First-principles data

## CsTiF4 (No. 123)
DFT-PBE results
enthalpy of formation: -3.20 eV per atom